First-principles data

## ThOsSi3 in I4mm, tetragonal
DFT-r2SCAN results
unit cell dimension a: 4.242 Å
lattice parameter c: 9.952 Å
density: 9.393 g/cm3
average nearest-neighbor distance: 2.510 Å
shortest interatomic distance: 2.353 Å

## MgAg2Zn in Fm-3m, Au substituting for Mg, 1 in 8
DFT-HSE06 results
D(E) averaged from about 0.4 eV below to about 0.4 eV above E_F: 0.258 states/eV per atom

## HfSHBr, ultrathin sheet
DFT (LDA) results
remark: doubtful
ionization energy: 6.75 eV

## LaIr2Zn2B in P4/mmm, tetragonal, Y replacing La, 1 out of 4
DFT-r2SCAN results
D(E) averaged from about 0.4 eV below to about 0.4 eV above E_F: 0.265 states/eV per atom

## La2Y3PdPt in P-1, triclinic
DFT-PBEsol results
D(E) averaged from about 0.4 eV below to about 0.4 eV above E_F: 1.143 states/eV per atom
formation energy referenced to the C2/m phases of La2Y3Pt2 and La2Y3Pd2: -0.654 meV/atom

## ordered PbS0.25Se0.75 in Imm2, orthorhombic, neutral Pb on the Se site (site 2 of 2), 32-atom host supercell
DFT (LDA) results
largest on-site spin moment: 0.020 μB

## MgTaGe, (001) slab, ~14 Å thick, indexed on the ordered crystal's axes
HISS results
workfunction: 4.11 eV

## Ba2As(1 0 0) surface in I4/mmm, tetragonal, 12.3 Å thick film
optB88-vdW results
remark: doubtful: it includes the strain energy of another functional's geometry
E_surf: 0.47 J/m^2

## A15 Nb3Sn, Au replacing Nb, 1 out of 24
DFT-HSE06 results
D(E) averaged from about 0.4 eV below to about 0.4 eV above E_F: 0.684 states/eV per atom

## Mg5Sc3 in I4/mmm, tetragonal, neutral Sc vacancy (14-fold site), 32-atom host supercell, Mg-rich regime
DFT-PBEsol results
defect formation enthalpy ΔH_f: 1.09 eV

## CdHg2S3 in I-4m2
DFT-r2SCAN results
calculated minimum vertical band gap: 0.332 eV

## GeSe in R-3m, rhombohedral
WC results
remark: doubtful: it includes the strain energy of another functional's geometry
enthalpy of formation: -0.26 eV/atom
experimental value: GeSe (Pnma): formation enthalpy = -50.3 kJ/mol (298.15 K, fluorine combustion calorimetry)

## Pd2Cd3In3 in Amm2, orthorhombic
PET-OMat-S (machine-learned potential) results
θ_D from elastic constants: 162.5 K

## Mg4Zn2Cd2TeSSe6 in Cm
PET-OMat-S (machine-learned potential) results
shear modulus (VRH average): 16.99 GPa
polycrystalline Young's modulus (Hill): 45.33 GPa
largest normal-mode wavenumber at the simulation cell's Brillouin-zone center: 335.9 cm⁻¹
formation energy referenced to the Cm phases of Mg2ZnCdSSe3 and Mg2ZnCdTeSe3: 3.044 meV/atom
Poisson's ratio from the Hill-averaged bulk and shear moduli: 0.334
longitudinal wave speed c_L in a polycrystal: 4.049 km/s

## ordered PtGe0.5Si0.5(1 0 0) surface in Pmma, orthorhombic, 9.8 Å thick film
SevenNet-l3i5 (machine-learned potential) results
E_surf: 0.69 J/m^2

## K2CdGeO4(1 0 0) surface in I-4, tetragonal, 5.9 Å thick film
HISS results
calculated energy band gap: 4.30 eV